Calculated properties

crystal	system	method	remark	result
H2O2 adsorbed on chlorinated monoclinic HfO2(-111), with 2.3 terminal Cl and 6.9 bridging Cl per nm²	coverage 0.76 per nm², intact	r2SCAN+rVV10	not checked against measurements	adsorption energy (negative if bound) -0.45 eV
hydroxylated wurtzite ZnO(0001) (5.6 bridging OH/nm²)	Zn atom (in CH3Zn; bonded to C, and to 2 O of the surface) of the adsorbed product of the step O-H* + ZnMe2 → O-ZnMe* + CH4, surface concentration Γ = 0.92 nm⁻²	PBEsol ΔSCF on r2SCAN+rVV10 geometries	its lab check passed, but had no case like this; the slab has an unscreened polarization field; the slab's own field lowers the top's lines by roughly 0.2 eV against the substrate's; its calibration, in a metal, may not carry over; the product may have lower forms	core-level Zn 2p3/2 binding energy (from the vacuum level of the adsorbate-free surface, calibrated to one measured line) 1024.84 eV
initially bare Si(111), with adatoms and rest atoms (2×2), after adsorbing 7.8 HCl per nm²	removal of one surface atom as SiCl3(g), 1.53 nm² cell	HSE06//r2SCAN+rVV10	not checked against measurements; a rebuilt layer, which a real surface needn't reach; an upper bound	removal energy (at the easiest site found, with any ligands taken from the surface) 2.14 eV
the reaction SiCH3* → CH3* + Si* on Sc/Si-terminated ScSi(010) (axes c < a < b)	-	RPBE//rev-vdW-DF2	not checked against measurements	reaction energy (each species adsorbed separately) -0.45 eV